Computed values

oxygen-vacancy–sulfur complex near the interface of an amorphous HfO<sub>2</sub> film on amorphous SiO<sub>2</sub>, within non-crystalline HfO<sub>2</sub>, 1.2 Å from interface no. 1 by TASK (remark: one site in one model; a metastable level in HSE06; includes a wider rearrangement of the stack; the same calculation in HSE06 missed its lab check) -> transition level above valence band of amorphous HfO2 (+3/+2) 0.48 eV